Calculated properties

Formula; Space group; Functional; Result
Na4BaSb2; No. 166; HSE; "computed least direct gap 1.44 eV; computed band gap with spin-orbit coupling 1.26 eV; computed least direct gap with spin-orbit coupling 1.26 eV"
ZrFeAl4; No. 51; r²SCAN; "mean Bader basin volume (Zr) 16.5 Å³; mean Bader basin volume (Fe) 30.1 Å³; mean Bader basin volume (Al) 12.1 Å³"
Rb2PdBrCl3; No. 38; r2SCAN+rVV10; "energy above hull 1 meV/atom; cohesive energy 3.23 eV/atom; density 3.40 g/cm³"
Hf2TiAl3; No. 194; r²SCAN; states at the Fermi level 0.66 per eV per atom
VNi14Sn; P4/mmm; r²SCAN; states at the Fermi level 1.14 per eV per atom
C11H9N5O; No. 4; HSE; computed band gap 3.96 eV
Na3Tl3VBr8; No. 166; HSE; sizes of the largest moments within atomic spheres (V) 2.63 μB
CaLa2MgFe; No. 123; r²SCAN; volume 31.2 Å³/atom